| crystal | system | theory | remark | result |
|---|---|---|---|---|
| (0001) surface of AlN with three fluorine atoms for every four outermost aluminum atoms | C atom (bonded to H, N and C; C-N 1.35 Å, C-C 1.38 Å) of intact adsorbed pyridine, adsorbed at a surface density of 1.00 × 10¹⁴ per cm² | r2SCAN+rVV10 | the slab has an unscreened polarization field; a bond of the surface opens | bond length d(C-H) 1.08 Å; height above the topmost non-hydrogen atom of the adsorbate-free surface 1.1 Å |
| β-Si3N4 (0001) surface without adsorbates | C atom (bonded to H and 2 C, and to Si of the surface; C-C 1.48 Å, C-surface Si 1.93 Å) of adsorbed MgCp2 (with a ligand detached from its metal), adsorbed at a surface density of 0.67 × 10¹⁴ per cm² | r2SCAN+rVV10 | the surface is metastable, as it has a lower form; partly dissociated, with a bond stretched by over 18%; at best metastable, as a reacted form is lower | bond length d(C-H) 1.10 Å; height above the topmost non-hydrogen atom of the adsorbate-free surface 1.5 Å |
| Ge(100)-p(2×2) (clean, buckled dimers) | C atom (bonded to 2 H and C, and to Ge of the surface; one of 2 alike) of intact adsorbed C2H4, adsorbed at a surface density of 0.78 × 10¹⁴ per cm² | r2SCAN+rVV10 | - | bond length d(C-H) 1.09 Å; d_C-C 1.54 Å; adsorbate–surface C–Ge bond length 2.03 Å; height above the topmost non-hydrogen atom of the adsorbate-free surface 1.5 Å |
| pristine Mo(110) | C atom (bonded to H, 2 C and Ru, and to Mo of the surface; C-C 1.44 to 1.49 Å, C-Ru 2.18 Å, C-surface Mo 2.46 Å) of intact adsorbed (benzene)(1,3-cyclohexadiene)ruthenium, adsorbed at a surface density of 0.89 × 10¹⁴ per cm² | r2SCAN+rVV10 | partly dissociated, with a bond stretched by over 18% | bond length d(C-H) 1.13 Å; height above the topmost non-hydrogen atom of the adsorbate-free surface 2.4 Å |
| (OH + H)/Si(100)-(2×1) (one pair per dimer, all OH on one side of the row) | C atom (in a molecule with no bond to the surface; bonded to 3 H and C) of intact adsorbed BuNH2, adsorbed at a surface density of 0.85 × 10¹⁴ per cm² | r2SCAN+rVV10 | the surface is metastable, as it has a lower form | bond length d(C-H) 1.09 Å; d_C-C 1.52 Å; height above the topmost non-hydrogen atom of the adsorbate-free surface 2.8 Å |
| Ru(0001), with a full layer of H in fcc hollows | C atom (in a molecule with no bond to the surface; bonded to 3 H and O; 7.3 Å above the adsorbate-free surface's top heavy atom) of intact adsorbed Hf(OMe)4, coverage 0.99 per nm² | r2SCAN+rVV10 | - | bond length d(C-H) 1.09 Å; bond length d(C-O) 1.39 Å |
| bare β-Ga2O3(010) | C atom (in C4H10Ga; bonded to 3 H and C; 2.4 Å above the adsorbate-free surface's top heavy atom) of reacted GaEt3 (split into C4H10Ga (on O) and C2H5 (on Ga)), coverage 0.73 per nm² | r2SCAN+rVV10 | the surface is metastable, as it has a lower form; other products may be lower | bond length d(C-H) 1.09 Å; d_C-C 1.53 Å |
| SiO2 (amorphous, Si-CH3 coverage 4.1 nm⁻²) | C atom (bonded to 3 H and C; one of 4 alike) of intact adsorbed Hf(OEt)4, adsorbed at a surface density of 0.34 × 10¹⁴ per cm² | r2SCAN+rVV10 | one small patch, and a learned potential made the glass | bond length d(C-H) 1.09 Å; d_C-C 1.52 Å; height above the topmost non-hydrogen atom of the adsorbate-free surface 0.5 Å |
| clean NiSi(010) (Pnma setting, b the shortest axis) | C atom (bonded to H, O and 2 C; one of 4 alike) of intact adsorbed Ti(OiPr)4, adsorbed at a surface density of 0.44 × 10¹⁴ per cm² | r2SCAN+rVV10 | the thin slab distorts; the surface is metastable, as it has a lower form; partly dissociated, with a bond stretched by over 18% | bond length d(C-H) 1.10 Å; bond length d(C-O) 1.47 Å; d_C-C 1.51 Å; height above the topmost non-hydrogen atom of the adsorbate-free surface 2.5 Å |
| pristine Co(0001) | C atom (in CH2O; bonded to 2 H and O, and to Co of the surface) of the adsorbed product of the step OMe* → H2C=O* + H* (earlier: OMe is adsorbed alone), adsorbed at a surface density of 1.19 × 10¹⁴ per cm² | r2SCAN+rVV10 | the product may have lower forms | bond length d(C-H) 1.09 Å; bond length d(C-O) 1.36 Å; adsorbate–surface C–Co bond length 1.98 Å; height above the topmost non-hydrogen atom of the adsorbate-free surface 2.1 Å |
| pristine Pt(111) | C atom (in C6H5CoO; bonded to H, 2 C and Co; one of 5 alike) of the adsorbed product of the step CoCp(CO)2 → Co(C5H5)(CO)* + CO*, adsorbed at a surface density of 0.94 × 10¹⁴ per cm² | r2SCAN+rVV10 | not fully relaxed in its magnetic state; the product may have lower forms | bond length d(C-H) 1.08 Å; d_C-C 1.42 Å; bond length d(C-Co) 2.07 Å; height above the topmost non-hydrogen atom of the adsorbate-free surface 3.4 Å |
| bare Ta(110) | C atom (bonded to H and 2 C, and to Ta of the surface; one of 2 alike) of intact adsorbed HfCp(NMe2)3, coverage 0.81 per nm² | r2SCAN+rVV10 | partly dissociated, with a bond stretched by over 18% | bond length d(C-H) 1.09 Å; shortest C-C bond distance 1.44 Å; largest bonded C–C distance 1.49 Å; adsorbate–surface C–Ta bond length 2.28 Å; height above the topmost non-hydrogen atom of the adsorbate-free surface 2.1 Å |
| clean GaAs(110) surface | C atom (in C2H6Al; bonded to 3 H and Al; C-Al 1.95 Å) of the adsorbed product of the step AlMe3 → AlMe2* + Me*, adsorbed at a surface density of 0.74 × 10¹⁴ per cm² | r2SCAN+rVV10 | the product may have lower forms | bond length d(C-H) 1.09 Å; height above the topmost non-hydrogen atom of the adsorbate-free surface 3.0 Å |
| bare Rh(111) | C atom (bonded to H, 2 C and Co, and to Rh of the surface) of intact adsorbed CoCp2, coverage 1.01 per nm² | r2SCAN+rVV10 | partly dissociated, with a bond stretched by over 18%; includes a rearrangement of the slab | bond length d(C-H) 1.12 Å; d_C-C 1.49 Å; bond length d(C-Co) 2.27 Å; adsorbate–surface C–Rh bond length 2.12 Å; height above the topmost non-hydrogen atom of the adsorbate-free surface 2.1 Å |
| fluorinated (-111) surface of monoclinic HfO2 with 18.3 F atoms per nm² | C atom (bonded to 3 H and C; C-C 1.51 Å; one of 3 alike) of intact adsorbed Si(OEt)4, adsorbed at a surface density of 0.76 × 10¹⁴ per cm² | r2SCAN+rVV10 | the surface is metastable, as it has a lower form; a bond of the surface opens | bond length d(C-H) 1.09 Å; height above the topmost non-hydrogen atom of the adsorbate-free surface 4.5 Å |
| α-Al2O3 with a hydroxylated (0001) facet carrying terminal OH at 5.1 nm⁻² and bridged OH at 5.1 nm⁻² | C atom (in C2H8N, which has no bond to the surface; bonded to 3 H and N; one of 2 alike) of reacted HNMe2 (turned into C2H8N (with H from the slab, with no bond to the surface)), adsorbed at a surface density of 0.73 × 10¹⁴ per cm² | r2SCAN+rVV10 | other products may be lower | bond length d(C-H) 1.09 Å; bond length d(C-N) 1.48 Å; height above the topmost non-hydrogen atom of the adsorbate-free surface 2.0 Å |
| pristine W(110) | C atom (in CH3Al; bonded to 3 H and Al) of the adsorbed product of the step AlMe2* → AlMe* + Me* (earlier: AlMe3 monomer dissociates at its bond to Me), adsorbed at a surface density of 0.88 × 10¹⁴ per cm² | r2SCAN+rVV10 | the product may have lower forms | bond length d(C-H) 1.09 Å; bond length d(C-Al) 1.96 Å; height above the topmost non-hydrogen atom of the adsorbate-free surface 4.0 Å |
| bare Cu(100) | C atom (in C5H5Mg; bonded to H, 2 C and Mg; one of 5 alike) of reacted MgCp2 (split into C5H5Mg (on Cu) and C5H5 (on Cu)), coverage 0.99 per nm² | r2SCAN+rVV10 | other products may be lower | bond length d(C-H) 1.08 Å; d_C-C 1.42 Å; bond length d(C-Mg) 2.35 Å; height above the topmost non-hydrogen atom of the adsorbate-free surface 4.1 Å |
| bare wurtzite ZnO(10-10) surface | C atom (bonded to 2 H, C and S) of intact adsorbed EtSH, adsorbed at a surface density of 0.75 × 10¹⁴ per cm² | r2SCAN+rVV10 | at best metastable, as a reacted form is lower | bond length d(C-H) 1.09 Å; d_C-C 1.51 Å; bond length d(C-S) 1.83 Å; height above the topmost non-hydrogen atom of the adsorbate-free surface 2.5 Å |
| clean (110) face of SnO2 in the rutile structure | C atom (in C5H7O2; bonded to H and 2 C) of reacted acetylacetone (enol) (split into C5H7O2 (on Sn) and H (on O)), adsorbed at a surface density of 0.78 × 10¹⁴ per cm² | r2SCAN+rVV10 | other products may be lower | bond length d(C-H) 1.08 Å; shortest C-C bond distance 1.39 Å; largest bonded C–C distance 1.40 Å; height above the topmost non-hydrogen atom of the adsorbate-free surface 2.0 Å |
| pristine Al(111) | C atom (bonded to H, O and 2 C) of intact adsorbed AlMe2(OiPr), adsorbed at a surface density of 0.91 × 10¹⁴ per cm² | r2SCAN+rVV10 | - | bond length d(C-H) 1.10 Å; bond length d(C-O) 1.46 Å; d_C-C 1.51 Å; height above the topmost non-hydrogen atom of the adsorbate-free surface 3.2 Å |
| bare zinc-blende ZnS(110) | C atom (bonded to 3 H and C) of intact adsorbed EtOH, coverage 0.82 per nm² | r2SCAN+rVV10 | - | bond length d(C-H) 1.09 Å; d_C-C 1.51 Å; height above the topmost non-hydrogen atom of the adsorbate-free surface 3.3 Å |
| Si0.5Ge0.5(100)-2×1 with 1 ML of H (one on every dimer atom) | C atom (bonded to 2 H, and to Si and Ge of the surface) of intact adsorbed CH2, adsorbed at a surface density of 0.82 × 10¹⁴ per cm² | r2SCAN+rVV10 | one random arrangement of the alloy; partly dissociated, with a bond stretched by over 18%; at best metastable, as a reacted form is lower; a bond of the surface opens | bond length d(C-H) 1.10 Å; adsorbate–surface C–Si bond length 1.89 Å; adsorbate–surface C–Ge bond length 1.99 Å; height above the topmost non-hydrogen atom of the adsorbate-free surface 1.0 Å |
| adsorbate-free hexagonal La2O3(0001) | C atom (bonded to H and 2 C, and to La of the surface; one of 2 alike) of intact adsorbed aniline, adsorbed at a surface density of 0.83 × 10¹⁴ per cm² | r2SCAN+rVV10 | - | bond length d(C-H) 1.09 Å; d_C-C 1.39 Å; adsorbate–surface C–La bond length 3.16 Å; height above the topmost non-hydrogen atom of the adsorbate-free surface 2.4 Å |